{"formula": "layered perovskite Sr2MoO4", "sg": "I4/mmm", "case": "+1.2% uniaxial strain along [110]", "xc": "PET-MAD-S 1.6 (machine-learned potential)", "E_strain [meV atom⁻¹]": 0.907, "stress along the uniaxial loading direction (positive for tension) [GPa]": 1.642}
{"formula": "Ge3SiO8", "sg": "No. 3", "case": "+1.5% uniaxial strain along [100]", "xc": "GGA-PBE", "E_strain [meV atom⁻¹]": 1.760, "stress along the uniaxial loading direction (positive for tension) [GPa]": 4.465}
{"formula": "PbCoNb", "sg": "No. 216", "case": "+3% biaxial strain in the (110) plane", "xc": "PET-OMAD-S (machine-learned potential)", "E_strain [meV atom⁻¹]": 20.16, "mean biaxial stress (tension positive) [GPa]": 5.804}
{"formula": "GaAl3Sb2As2", "sg": "Pm", "case": "-1% uniaxial strain along [010]", "xc": "PET-OMat-S (machine-learned potential)", "E_strain [meV atom⁻¹]": 0.737, "stress along the uniaxial loading direction (positive for tension) [GPa]": -0.877}
{"formula": "In2Ba3O6", "sg": "No. 139", "case": "-1.6% biaxial strain in the (100) plane", "xc": "GGA-PBEsol", "E_strain [meV atom⁻¹]": 3.721, "mean biaxial stress (tension positive) [GPa]": -2.123}
{"formula": "SnSiO4", "sg": "No. 14", "case": "+1.2% biaxial strain in the (001) plane", "xc": "rigid-ion Morse (force field)", "E_strain [meV atom⁻¹]": 3.930, "mean biaxial stress (tension positive) [GPa]": 5.030}
{"formula": "SnCs2I6 double perovskite", "case": "-3% biaxial strain in the (001) plane, other dimensions held", "xc": "PET-MAD-S 1.6+D3(BJ) (machine-learned potential)", "E_strain [meV atom⁻¹]": 7.803, "mean biaxial stress (tension positive) [GPa]": -1.096}
{"formula": "Cd6Mg2S3Se5", "sg": "No. 8", "case": "-1% biaxial strain in the (001) plane", "xc": "MACE-MPA-0 (machine-learned potential)", "E_strain [meV atom⁻¹]": 1.056, "mean biaxial stress (tension positive) [GPa]": -0.608}
{"formula": "brookite TiO2", "sg": "Pbca", "case": "-1.6% biaxial strain in the (010) plane", "xc": "MACE-MPA-0+D3(BJ) (machine-learned potential)", "E_strain [meV atom⁻¹]": 4.562, "mean biaxial stress (tension positive) [GPa]": -4.213}
{"formula": "HfIn2MgO6", "sg": "No. 164", "case": "+0.75% uniaxial strain along [11-20]", "xc": "GGA-PBEsol", "E_strain [meV atom⁻¹]": 0.233, "stress along the uniaxial loading direction (positive for tension) [GPa]": 0.910}
{"formula": "MgTiS3", "sg": "P1", "case": "+0.75% shear strain between [100] and [010]", "xc": "GGA-PBEsol", "E_strain [meV atom⁻¹]": 0.123, "shear stress [GPa]": 0.200}
{"formula": "ZrHfO4", "sg": "No. 115", "case": "-1.6% biaxial strain in the (001) plane", "xc": "LDA", "E_strain [meV atom⁻¹]": 10.93, "mean biaxial stress (tension positive) [GPa]": -10.49}
{"formula": "GeSi4", "sg": "No. 160", "case": "+0.75% biaxial strain in the (0001) plane", "xc": "Tersoff (force field)", "E_strain [meV atom⁻¹]": 1.487, "mean biaxial stress (tension positive) [GPa]": 1.534}
{"formula": "CoAl2O4", "sg": "Fd-3m", "case": "+1.2% biaxial strain in the (001) plane", "xc": "rigid-ion Morse (force field)", "E_strain [meV atom⁻¹]": 1.733, "mean biaxial stress (tension positive) [GPa]": 2.429}
{"formula": "In2GaAs3", "sg": "I-4m2", "case": "+1.5% biaxial strain in the (001) plane", "xc": "GGA-PBEsol", "E_strain [meV atom⁻¹]": 2.831, "mean biaxial stress (tension positive) [GPa]": 1.145}
{"formula": "zinc blende BiGa", "case": "-0.5% uniaxial strain along [110]", "xc": "PET-OMAD-S (machine-learned potential)", "E_strain [meV atom⁻¹]": 0.109, "stress along the uniaxial loading direction (positive for tension) [GPa]": -0.223}